DFT results

Calculations on rhombohedral Sc2BiSe(10-10) surface [R-3m, #166] (5.7 Å film) with r2SCAN+D3(BJ) yield a work function of 3.61 eV.
Calculations on Sc3NiGa3Si2 [P31m] with DFT-r2SCAN yield a density of states within about 0.4 eV of the Fermi level of 0.418 states/eV per atom.
With DFT-HSE06, we obtain for orthorhombic Mg3LaY2Ir3(010) surface [Amm2, #38] (18.8 Å film) a theoretical band gap of 0.00 eV.
With HISS, we obtain for tetragonal BaAg2BSe4 [I-42m, #121] a density of states within about 0.2 eV of the Fermi level of 0.345 states/eV per atom.
With SCAN, we obtain for monoclinic MgAgInSe2S [Cm, #8] an electron effective mass of 0.14 m_e.
Calculations on Pd5Sn [R32] with DFT-HSE06 yield a formation energy of -0.48 eV/atom.
Calculations on rhombohedral ordered Ga0.6Al0.4P0.6Sb0.4 [R3m, #160] with optPBE-vdW (remark: doubtful: it includes the strain energy of another functional's geometry) yield a formation energy of -0.32 eV/atom.
With DFT-r2SCAN, we obtain for a neutral Ti antisite on the Ru site in orthorhombic Ti2Ru [Cmcm, #63] (36-atom cell) a mean outward shift of the defect site's first shell of neighbours of 0.057 Å and a largest shift of a host atom of 0.208 Å.